Simulation summary

Compound  Functional  Result
(Be, N)-codoped GaAs (10^15.5 and 10^18.2 cm⁻³, respectively) grown at 600 °C and an anion share of 0.5  HSE (33% exact exchange) defect energies with PBEsol corrections in mass action  log10 of the holes per cm³ 15.50
GaP with 45% InP, doped with 10^17 cm⁻³ Mg, grown at 1000 °C with anion share 0.8 and 10^−1 bar of hydrogen, annealed at 475 °C  VASP (PBEsol)  log10 of the holes per cm³ 16.93; log10 of the solubility per cm³ 19.23; supersaturation -0.643 eV